DFT results

Compound & Symmetry & System & Method & Remark & A$_{iso}$(¹⁷⁷Hf) [MHz] & ¹⁷⁷Hf dipolar HFC A$_{dip}$ (A∥ = A$_{iso}$ + 2A_dip) [MHz] \\
\hline
monoclinic HfO$_{2}$ & P2$_{1}$/c & nearest-neighbor Nb$_{\mathrm{Hf}}$–In$_{\mathrm{Hf}}$ pair, charge -1, spin 1/2, about C1 symmetry, nucleus: Hf with 7 O at 2.05 to 2.25 Å, 3.3 Å from the atom with the most spin & PBEsol on HSE06 geometries & hardly checked against measurements for such a metal; the isotropic part lacks core polarization & 11.1 & 0.27 \\